Calculated properties

CoH(PF3)3 adsorbed on CoSi2(110) exposing both Co and Si atoms; rev-vdW-DF2 (remark: this method missed its lab check); formation energy (against Co(s), HF(g), PH3(g) and H2(g)) -7.74 eV
diamond-cubic Ge, bismuth at a substitutional site neighboring phosphorus at a substitutional site, at the measured lattice, charge 0, atom: Bi with 3 Ge at 2.71 Å and 1 P at 3.26 Å, part of the defect; r2SCAN; Bader charge of Bi (ground state) 0.19 e
a-In–Ga–Zn–O with cation ratio In:Ga:Zn = 1:4:1, In atom (bonded to 6 O at 2.12 to 2.30 Å), defect-free, melt-quenched sample 8; LAK on r2SCAN geometries (remark: such values missed their lab check, which had only other elements; a learned potential made the glass); quadrupole coupling C_Q of ¹¹⁵In -198 MHz
AlN(10-10) surface without adsorbates, reaction Al(CH3)3(g) → Al(CH3)2* + CH3* (dissociative adsorption; Al(CH3)2 goes to the N atom and CH3 to the Al atom) at two top atoms that face each other across a trough (bare Al and bare N), 1.23 nm² simulation cell; HSE06-D3(BJ)//r2SCAN+rVV10 (remark: r2SCAN+rVV10 missed its lab check on barriers; the saddle may be that of another motion); activation barrier (from the adsorbed state) 0.41 eV; transition-state energy (relative to the separated reactants) -2.84 eV; reverse barrier 0.79 eV
ZnBr2 (CdI2 type) on SnSe2 as a parallel bilayer in the laterally shifted AbC BcA stacking, site letters run upward, cations lowercase and anions uppercase, layers constrained to equal in-plane lattice constants; r2SCAN+rVV10 (remark: not checked against measurements); valence band maximum relative to the vacuum above (at 0.24 of the way from Γ to M) -6.163 eV; share of the valence band maximum on layer 1 from the bottom 100 %; share of the valence band maximum on layer 2 from the bottom 0.00 %; conduction band minimum relative to the vacuum above (at M) -5.129 eV; share of the conduction band minimum on layer 1 from the bottom 99 %; share of the conduction band minimum on layer 2 from the bottom 1 %
trigonal W2C (P-31m, no. 162), interstitial manganese atom; optB86b-vdW on r2SCAN geometries (remark: not checked against measurements); solution energy (against bulk Mn) 3.61 eV
cubic BN (F-43m, no. 216), primary knock-on boron atom, bonded to 4 N, 184-atom cell at 0 K; r2SCAN molecular dynamics (remark: not checked against measurements; the damage lies in a narrow window, as a stronger kick left none); lowest threshold displacement energy (for any lasting damage, of 10 directions tried) 26.0 eV; lowest threshold displacement energy (for a Frenkel pair, not necessarily of the struck atom, of 10 directions tried) 26.0 eV
C-substituted O site in an a-HfO2 layer stack contacted by TiN(001) electrodes, interface 1, 2.3 Å from the electrode's outermost plane, site bonded to 2 Hf and 1 Ti, 8.6×10¹³ /cm²; r2SCAN (remark: one site in one model; includes another atom's leaving its site; includes a wider rearrangement of the stack; another form of the defect shifts it differently; only its sign was checked against measurements); shift of the electron barrier (positive if the effective work function rises) 0.44 eV
SiO2 on diamond(111), mean line of the regular Si atoms inside the amorphous SiO2 in a stack; HSE06 ΔSCF (remark: one small model of the interface); core-level Si 2p binding energy (from the valence band maximum of diamond, calibrated to one measured line) 103.09 eV
clean α-Al2O3(0001) surface, Si atom (bonded to 2 H and 2 N, and to O of the surface) of intact adsorbed SiH2(NMe2)2, surface coverage 0.73 nm⁻²; HSE06 ΔSCF on r2SCAN+rVV10 geometries (remark: not checked against measurements; partly dissociated, with a bond stretched by over 18%; a bond of the surface opens); core-level Si 2p3/2 binding-energy shift (relative to Si bonded to 2 H and 2 N in gaseous SiH2(NMe2)2) 0.27 eV
transition state for F diffusion into Rh(111), the most weakly bound atom of an adsorbed layer of 5.3 F atoms/nm² (3 per cell), with the others left on the surface, between its most stable site on the surface and that 2.15 to 4.3 Å deep; rev-vdW-DF2; height of F above the clean surface's top atoms -1.23 Å; distance from F to the nearest Rh 2.00 Å; distance from F to the nearest other F of the layer 3.64 Å; Bader charge of F -0.64 e
initially bare NiAl(110), after adsorbing 4.3 N per nm², 0.92 nm² cell; r2SCAN+rVV10 (remark: a rebuilt layer, which a real surface needn't reach; from a provisional projection); mean ICOHP of the intact back bonds to Ni after the modification (surface Al bonded to 1 N of the added atoms) -1.44 eV
gas-phase dissociative ionization e⁻ + Y(NHMe)3 → Y(NHMe)2⁺ + NHMe + 2 e⁻; CCSD(T)//ωB97X-D3(BJ) (remark: not checked against measurements); thermochemical threshold energy at 0 K 9.17 eV
amorphous ternary oxide containing gallium and zinc in a mole ratio of 1 to 1, O atom (bonded to 2 Ga and 1 Zn; 3.49 Å from the defect) at an O vacancy holding one H (charge +1; as H on metal; the missing O was bonded to 1 Ga and 2 Zn; nearest metals Zn at 1.7 Å, Zn at 2.0 Å, Ga at 2.9 Å, Ga at 3.0 Å and Ga at 3.4 Å); HSE06 on r2SCAN geometries (remark: such values missed their lab check; a learned potential made the glass); quadrupole coupling C_Q of ¹⁷O 4.79 MHz
unsupported 6-cation-layer Hf0.5Zr0.5O2 (-111) slab cleaved from the monoclinic P21/c phase, Hf and Zr in alternate planes, with 2 H2O taken up on each face, doped with 2 La for Hf and 1 O vacancy per 44 Å² cell, dopants in the second cation layer at the face with the higher vacuum level before doping; r2SCAN+rVV10 (remark: not checked against measurements; sensitive to the arrangement of H); change on doping in the vacuum-level step (face with the higher vacuum level before doping minus face with the lower vacuum level before doping) -0.08 eV
alpha-GaN, fluorine-on-nitrogen substitution neighboring a germanium-on-gallium substitution, lowest-energy configuration for each charge state; HSE06 (remark: the pair may not be bound; not checked against measurements); transition level above valence band (+3/+1) 1.48 eV; pressure coefficient of the transition level's height above the valence band (+3/+1) -10 meV/GPa; pressure coefficient of the transition level's depth below the conduction band (+3/+1) 48 meV/GPa